Compound  Space group  Theory  Total magnetic moment per atom [Bohr magnetons per atom]
YIrGe2  Immm, orthorhombic  DFT-r2SCAN  0.00